Calculated properties

formula  system  functional  remark  free-surface segregation energy of an antisite atom from a substitutional site in bulk NiSi to the NiSi fracture surface (negative if bound) [eV]
Ni substituting for Si at the coincidence interface of Pnma NiSi(010) with two sheets of graphene  area per antisite: 1.13 nm², matched surface cells: 4:21, rotation: 12.6°, graphene strain: 2.4% and 1%  r2SCAN+rVV10  not checked against measurements; an idealized interface, with no sites tried inside the graphene  -1.29